{"compound": "cubic MgIrNiIn", "space_group": "F-43m, no. 216", "method": "PET-OMat-S (machine-learned potential)", "G_Hill [GPa]": 26.14, "VRH-averaged elastic modulus E [GPa]": 73.66, "elastic tensor component C11 [GPa]": 136.3, "elastic tensor component C12 [GPa]": 134.7, "elastic tensor component C44 [GPa]": 83.30, "Hill-averaged Poisson ratio": 0.409}
{"compound": "Mg2SnGeP4", "space_group": "I-4", "method": "MACE-MPA-0 (machine-learned potential)", "G_Hill [GPa]": 24.57, "VRH-averaged elastic modulus E [GPa]": 66.34, "elastic tensor component C11 [GPa]": 97.52, "elastic tensor component C12 [GPa]": 64.94, "elastic tensor component C13 [GPa]": 62.98, "elastic tensor component C33 [GPa]": 89.25}
{"compound": "FeCo4Ni", "space_group": "P6/mmm", "method": "PET-OMat-S (machine-learned potential)", "G_Hill [GPa]": 62.54, "VRH-averaged elastic modulus E [GPa]": 168.4, "elastic tensor component C11 [GPa]": 315.8, "elastic tensor component C12 [GPa]": 147.9, "elastic tensor component C13 [GPa]": 91.87, "elastic tensor component C33 [GPa]": 352.9}
{"compound": "orthorhombic Ti2Pt3", "space_group": "Immm, no. 71", "method": "PET-MAD-S 1.6 (machine-learned potential)", "G_Hill [GPa]": 73.96, "VRH-averaged elastic modulus E [GPa]": 195.6, "Hill-averaged Poisson ratio": 0.323, "longitudinal sound velocity v_l (polycrystalline) [km/s]": 4.388, "transverse elastic wave velocity in the polycrystal [km/s]": 2.246, "Debye temperature from elastic wave velocities [K]": 300.9}
{"compound": "WHf3S4Se4", "space_group": "Cm", "system": "Cm order with 33% unlike pairs", "method": "PET-MAD-S 1.6 (machine-learned potential)", "G_Hill [GPa]": 28.43, "VRH-averaged elastic modulus E [GPa]": 70.89, "max. Γ phonon freq. (computed cell) [cm⁻¹]": 382.4, "ΔE vs. R3m order [meV per atom]": -45.90, "Hill-averaged Poisson ratio": 0.247, "longitudinal sound velocity v_l (polycrystalline) [km/s]": 3.483}
{"compound": "trigonal LaScWO6", "space_group": "P312, no. 149", "method": "PET-OMat-S (machine-learned potential)", "G_Hill [GPa]": 51.31, "VRH-averaged elastic modulus E [GPa]": 135.7, "elastic tensor component C11 [GPa]": 235.9, "elastic tensor component C12 [GPa]": 118.8, "elastic tensor component C13 [GPa]": 84.96, "elastic tensor component C33 [GPa]": 147.7}
{"compound": "tetragonal Au2Ag3", "space_group": "I4/mmm, no. 139", "method": "EAM (force field)", "G_Hill [GPa]": 33.63, "VRH-averaged elastic modulus E [GPa]": 92.36, "energy relative to the R-3m phase [meV per atom]": 7.42, "Hill-averaged Poisson ratio": 0.373, "longitudinal sound velocity v_l (polycrystalline) [km/s]": 3.424, "transverse elastic wave velocity in the polycrystal [km/s]": 1.541}
{"compound": "monoclinic Sc4SnSbTe2", "space_group": "P2/m, no. 10", "method": "MACE-MPA-0 (machine-learned potential)", "G_Hill [GPa]": 35.64, "VRH-averaged elastic modulus E [GPa]": 89.18, "Hill-averaged Poisson ratio": 0.251, "longitudinal sound velocity v_l (polycrystalline) [km/s]": 4.439, "transverse elastic wave velocity in the polycrystal [km/s]": 2.559, "Debye temperature from elastic wave velocities [K]": 286.4}